When [La(H2PO4)2(H2O)7]⁺ dissolved in water (tricapped trigonal prismatic, singlet, ligand bound by 2 phosphoryl O, protonated at phosphoryl O ×4; ligand, in any protonation state: phosphate) is calculated with B3LYP-D4/C-PCM with no outer waters, the bond distance d(O–H) for the H with the most positive atomic charge is 0.973 Å, the vibrational zero-point energy is 646.3 kJ mol⁻¹ and the coordination number of La is 9. When a freestanding 2.94 nm (110) film of molybdenum disilicide (MoSi2) (I4/mmm, no. 139) (13 atomic layers, with 5.6 O atoms/nm² adsorbed in an ordered layer on the top face, 300 K, current along [1-1-1]) is calculated with RPBE on rescaled r²SCAN geometries (remark: not checked against measurements), the ballistic conductance per width G/W at -0.2 eV relative to the Fermi level is 6.36 G₀/nm, the ballistic conductance per width G/W at -0.1 eV relative to the Fermi level is 6.09 G₀/nm, the ballistic conductance per width G/W at +0.1 eV relative to the Fermi level is 9.11 G₀/nm and the ballistic conductance per width G/W at +0.2 eV relative to the Fermi level is 9.48 G₀/nm. We ran DFT (r2SCAN) on (100) cleavage through a layer of substitutional B on N sites in titanium nitride (TiN) (Fm-3m, no. 225) (2.79 B per nm² or 1 per 4 primitive cells of the plane, neutral cell, cut between atomic planes 2.12 Å apart, with Ti and N outermost on both sides, with B in the crystal before cleaving) and found that its Bader charge on B is -1.74 e, its d_min(B-Ti) is 2.119 Å and its length increase ΔL perpendicular to the sheet is 0.07 Å. We ran LAK on r²SCAN geometries on an O atom (bonded to 1 In, 2 Ga and 1 Zn; 3.52 Å from the defect) at interstitial H (charge +1; as a hydroxyl; nearest metals Ga at 2.4 Å, Zn at 2.4 Å, Ga at 2.9 Å, Zn at 3.0 Å and In at 3.3 Å) in non-crystalline In–Ga–Zn oxide with [In]:[Ga]:[Zn] = 2:1:2 (remark: such values missed their lab check; a learned potential made the glass; the sign means little, as η is near 1) and found that its ¹⁷O quadrupolar coupling constant C_Q is -1.79 MHz. When the reaction [Bi(NO3)(H2O)7]²⁺ ⇌ [Bi(NO3)(OH)(H2O)5]⁺ + H2O + H⁺ in aqueous solution (ligand, in any protonation state: nitrate) is calculated with ωB97M-V/C-PCM//B3LYP-D4 with no outer waters and a literature proton hydration energy (remark: the same calculation in ωB97M-V/SMD missed its lab check), the acid dissociation exponent at 25 °C is -5.8. When interstitial F (F_i) in galena (lead sulfide) (Fm-3m, no. 225) is calculated with r²SCAN+rVV10, the Bader charge of the F atom in charge state -1 is -0.81 e. When Er on Ga's site in zinc-blende GaSb (F-43m) (neutral, Er relaxed off the site, like an interstitial beside a vacancy, 1e20 defects/cm³) is calculated with r²SCAN + T-matrix and Boltzmann transport (remark: this method missed its lab check), the avg. phonon-defect scattering rate (ΔIFC only, f = 0.5 THz) is 0.28 ns⁻¹, the avg. phonon-defect scattering rate (ΔIFC only, f = 1 THz) is 13 ns⁻¹, the avg. phonon-defect scattering rate (ΔIFC only, f = 1.5 THz) is 86 ns⁻¹, the avg. phonon-defect scattering rate (ΔIFC only, f = 2 THz) is 100 ns⁻¹ and the avg. phonon-defect scattering rate (ΔIFC only, f = 3 THz) is 82 ns⁻¹. We ran r²SCAN on HSE06 geometries on Ca on Ga's site in wurtzite GaN (P63mc) (charge +1, spin 1, about Cs symmetry, nucleus: N with 3 Ga at 1.96 to 1.98 Å and 1 Ca at 2.26 Å, with the most spin, mean of 2 alike) and found that its quadrupolar coupling constant CQ for nitrogen-14 is 2.03 MHz and its net unpaired spin inside the atomic Voronoi polyhedron is 0.554 electrons. We ran DFT (r2SCAN) on Zn at the coincidence interface of Ru(0001) with TiN(001) (substituting on the most compressed Ru site, one solute atom per 1.01 nm², matched at 16:11 surface cells, rotated by 4.3°, TiN strained by 3.1% and -0.2%) (remark: not checked against measurements; an idealized interface, with no sites tried inside the TiN) and found that its ΔE_seg (bulk Ru substitutional reference, negative = exothermic segregation) is -0.44 eV. We ran hybrid DFT (HSE06) on Os substituting for Ga (Os_Ga) in zinc-blende gallium phosphide (F-43m, no. 216) (net spin 2 μB at charge -1 and 3 μB at charge -2) (remark: the spin is unsure) and found that its (-1/-2) charge transition level above the VBM is 1.97 eV and its (-1/-2) charge transition level below the CBM is 0.29 eV. When FE Hf0.5Zr0.5O2(111) (Pca2_1) between (111)-oriented platinum plates with no voltage across them (6 cation planes thick, ordered alloy, fcc Pt strained to fit the film, abrupt single-domain model, polarization counted from cubic fluorite, polarized from bottom to top, with one O vacancy just under cation plane 3 from the bottom (by its place in the cubic fluorite), on a site that is fourfold in the bulk, one per 45 Å², neutral cell, planes counted from the interface that the polarization points away from) is calculated with r²SCAN+rVV10 (remark: not checked against measurements; an electrode reconstructed), the layer-resolved out-of-plane cation–anion polar shift (cation layer 1) is -0.25 Å, the layer-resolved out-of-plane cation–anion polar shift (cation layer 2) is -0.18 Å, the layer-resolved out-of-plane cation–anion polar shift (cation layer 3) is 0.03 Å, the layer-resolved out-of-plane cation–anion polar shift (cation layer 4) is 0.12 Å, the layer-resolved out-of-plane cation–anion polar shift (cation layer 5) is 0.15 Å and the layer-resolved out-of-plane cation–anion polar shift (cation layer 6) is 0.21 Å. We ran PBE0-D3(BJ)//ωB97X-D3(BJ) on a ligand-transfer intermediate in the gas-phase reaction Sn(CH3)Cl + Al(CH3)3 → Sn(CH3)2 + Al(CH3)2Cl (singlet, with both the old and the new bonds) (remark: not checked against measurements) and found that its enthalpy at 298 K with respect to the infinitely separated reactants is -91.9 kJ mol⁻¹. When the gas-phase reaction SiH2IN(CH3)2 + HI → SiHI2N(CH3)2 + H2 is calculated with ωB97M-V//ωB97X-D3(BJ), the enthalpy of reaction at 298 K is -66.0 kJ mol⁻¹, the molar Gibbs energy change on reaction at 100 °C and a pressure of 1 bar is -57.3 kJ mol⁻¹, the molar Gibbs energy change on reaction at 200 °C and a pressure of 1 bar is -55.0 kJ mol⁻¹, the molar Gibbs energy change on reaction at 300 °C and a pressure of 1 bar is -52.9 kJ mol⁻¹ and the molar Gibbs energy change on reaction at 400 °C and a pressure of 1 bar is -50.9 kJ mol⁻¹. We ran r²SCAN + T-matrix and Boltzmann transport on Se substituting for O (Se_O) in beta-gallium oxide (threefold (two octahedral Ga neighbors) O site, charge +2, Se relaxed off the site, no free-carrier scattering, 1e20 defects/cm³) (remark: this method missed its lab check on dopants that give free carriers; the defect's scattering is probably a little low; the longest shear waves are probably too slow) and found that its mean phonon-defect scattering rate τ⁻¹ at a frequency of 1 THz is 2.0 ns⁻¹. We ran DFT (r2SCAN) on H trapped at a vacancy of Co in CoSi2 (Fm-3m) (H next to 2 Si) and found that its Bader charge on H is -0.72 e and its hydrogen atomic volume V from Bader partitioning is 6.0 Å3. When the homogeneous gas reaction in which ScBr3 and SiCl4 swap ligands to yield ScBr2Cl and SiBrCl3 is calculated with transition-state theory with Eckart tunneling on PBE0-D3(BJ)//ωB97X-D3(BJ) (remark: not checked against measurements), the log10 rate constant (cm3 molecule-1 s-1, 100 °C, high-P limit) is -20.1, the log10 rate constant (cm3 molecule-1 s-1, 200 °C, high-P limit) is -19.0, the log10 rate constant (cm3 molecule-1 s-1, 300 °C, high-P limit) is -18.2 and the log10 rate constant (cm3 molecule-1 s-1, 400 °C, high-P limit) is -17.6. We ran PBE0-D3(BJ)/SMD//B3LYP-D4 on the cleavage of the Ga–N bond by aqueous F⁻ in the Ga(NH2)2(NH3)-NHGa(NH2)2(NH3) cluster model of GaN (3 further explicit waters, etchant at 1 mol/L, a path on which the metal first binds the new group) (remark: this method missed its lab check; the change with temperature is unreliable; the metal has fewer neighbors than in many solids, so may react far more easily than its film; the metal may hold too few waters; ωB97M-V's barriers on metals are below measured ones; forms with a further bridge, which can be much lower, were left out) and found that its log10(k_Eyring/s⁻¹) per bond at 80 °C with 1 mol/L etchant is 4.0. We ran r²SCAN+rVV10 on an antipolar Pbca ZrO2 (001) slab in vacuum (6 cation layers) (indexed on a 10.1 × 5.3 × 5.1 Å cell, bare, doped with 2 N for O and 1 O vacancy per 53 Å² cell, dopants in the second cation layer) (remark: not checked against measurements; includes a lasting rearrangement of the host; includes a move of the O vacancy to the surface) and found that its mean count of cations coordinating N is 4, its average bond length around nitrogen is 2.135 Å, its average net Bader charge per N atom is -1.69 e, its shortest N–N distance is 3.55 Å, its minimum N–oxygen vacancy separation is 4.62 Å and its change in bond vectors far from the dopant atoms (mean) is 0.08 Å. We ran LAK ΔSCF on r²SCAN geometries on an O atom (of a hydroxyl; neighbours In at 2.15 Å (which has 5 O), In at 2.20 Å (6 O), In at 2.25 Å (6 O); H at 0.986 Å; 0.99 Å from the defect) at interstitial H (charge +1; as a hydroxyl; nearest metals In at 2.5 Å, In at 2.7 Å, Ga at 2.7 Å, In at 2.7 Å and In at 2.9 Å) in amorphous indium gallium oxide with an atomic In:Ga ratio of 2:1 (remark: a learned potential made the glass; without the cell's charged background, about 0.2 eV higher per unit of positive charge) and found that its O 1s binding energy relative to the average for oxygen in the defect-free film is 2.02 eV. We ran r²SCAN molecular dynamics on the recoil ejection of HfCl from the surface of (-111) surface of monoclinic HfO2, originally clean, then Cl-substituted (O replaced by 2 Cl, 1.5 per nm²) (kick along the outward normal to the group HfCl as a whole with ligands that it shared with its neighbours, which has 6 Hf-O, 1 Hf-Cl and 1 Cl-Hf bonds to the surface and whose Hf lies 2.49 Å below the highest atom, 1.31 nm² cell at 0 K, one trajectory after a recoil of 24.13 eV, the departing fragment being the kicked atoms with any ligands that hung on them, less any that have broken away) and found that its M_frag (atomic spheres) at 12.79 fs is 0.00 μB, its M_frag (atomic spheres) at 23.01 fs is 0.00 μB, its M_frag (atomic spheres) at 35.84 fs is 0.00 μB, its M_frag (atomic spheres) at 49.49 fs is 0.00 μB, its M_frag (atomic spheres) at 64.42 fs is 0.00 μB and its M_frag (atomic spheres) at 79.08 fs is 0.00 μB. When Sc on In's site in zinc-blende InP (F-43m) (neutral) is calculated with PBEsol (partly with r²SCAN force constants) + T-matrix (remark: not checked against measurements), the first (lowest) phonon-scattering resonance frequency, from phase shifts, whether sharp or broad is 2.7 THz. When Al(C2H5)3 adsorbed on Al/Cu-terminated θ-CuAl2(101) is calculated with rev-vdW-DF2 (remark: this method missed its lab check on binding energies; some starts fell apart, so it may be short-lived), the Gibbs adsorption energy within the harmonic approximation at 200 °C and 10 Pa is 0.21 eV, the Gibbs adsorption energy within the harmonic approximation at 300 °C and 10 Pa is 0.49 eV and the Gibbs adsorption energy within the harmonic approximation at 400 °C and 10 Pa is 0.77 eV. When SiH2I2* → SiH2I* + I* on Si-terminated IrSi(011) (b < a < c) with 7.6 Si nm⁻² preadsorbed (1.57 nm² cell) is calculated with harmonic transition-state theory on optB88-vdW//rev-vdW-DF2 (remark: the same calculation in rev-vdW-DF2 missed its lab check on clean surfaces' barriers; DFT didn't follow the whole path), the log10(kf/s⁻¹) at 200 °C is 11.1, the log10(kf/s⁻¹) at 300 °C is 11.3, the log10(kf/s⁻¹) at 400 °C is 11.5 and the log10 of the reaction probability per incident gas molecule at 300 °C is -0.2. We ran DFT (r2SCAN) on diffusion of interstitial K in alpha-quartz germanium dioxide (P3_121, no. 152) (path: the lowest for long-range travel along one line, charge +1) (remark: not checked against measurements) and found that its migration barrier is 0.17 eV, its migration volume (positive if pressure raises the barrier) is 2.4 Å3, its biaxial strain sensitivity of the activation energy for migration, (001) plane, tension positive is -15 meV/%, its (∂Em/∂ε)_min over orientations, uniaxial stress along [100], tension positive is -79 meV/% and its highest change in migration barrier per unit tensile strain over all orientations, uniaxial stress along [100] is 32 meV/%.